HSE06 on r2SCAN geometries run on reduced-density amorphous InGaZnO4 (ρ = 5.24 g cm⁻³), Ga atom (neighbours O at 1.78 and 1.91 Å; H at 1.71 Å; nearest metal Ga at 2.96 Å; 1.69 Å from the defect) with the most spin in its sphere at an O vacancy holding one H (charge 0; as H on metal; the missing O was bonded to 2 Ga and 1 Zn; nearest metals Ga at 1.7 Å, Ga at 1.8 Å, Zn at 3.1 Å, Zn at 3.4 Å and In at 3.8 Å) (remark: a learned potential made the glass; this form is never the stable one in HSE06) finished: l = 0 component of the spin population in the atom's PAW augmentation sphere = 0.101 electrons, p-projected spin density integrated over the atomic PAW sphere = 0.113 electrons, on-site d spin population (PAW sphere) = 0.008 electrons